Computed values

Crystal & Symmetry & Functional & Remark & Te-site bond length averaged over the 6 nearest neighbours [Å] \\
\hline
Ni3TeO6 & R3 & PBEsol & not the ground state; doubtful & 1.981 \\
monoclinic K2TeCl6 & - & r2SCAN & - & 2.555 \\